formula  case  method  remark  soft-mode wavenumber along a [cm-1]  soft-mode wavenumber along b [cm-1]  ω_soft (E ∥ c) [cm-1]  fraction of the a-axis ionic permittivity due to the soft mode  proportion of the ionic dielectric response along b arising from the soft phonon  soft-mode fraction of the ionic dielectric constant along c
oxygen-deficient Al-doped rutile TiO₂ (2 Ti-site Al and 1 O vacancy in 16 f.u.)  (110) layer lattice-matched by strain to SnO₂, lowest in energy of the arrangements tried, space group P1, parent rutile cell axes with a ≤ b  r²SCAN+rVV10  this method missed its lab check; the rutile cell can't hold a distortion that may lower it; for one orientation of the dopants; the cell is polar, so this may be a frozen ferroelectric's response; r2SCAN+rVV10 missed a lab check of how strain shifts anatase's soft mode; undoped rutile TiO2 comes out much too soft  70  70  56  0.22  0.26  0.22
defective SrTiO₃ in the perovskite structure with 1 O vacancy and 2 Ti-site Sc per 8 f.u.  cell relaxed to zero stress, most favorable configuration found, in space group Pm, pseudocubic coordinate system with a ≤ b ≤ c  DFT-LDA  the same calculation in r2SCAN+rVV10 missed its lab check; the cell is polar, so this may be a frozen ferroelectric's response; its symmetry isn't settled; omits the quantum motion that keeps real SrTiO3 non-polar  71  20  84  0.69  0.69  0.21